| Formula | Space group | Functional | Average volume per atom [Å³/atom] |
|---|---|---|---|
| CdMgSe<sub>5</sub>Zn<sub>3</sub> | Imm2 | optPBE-vdW | 25.7 |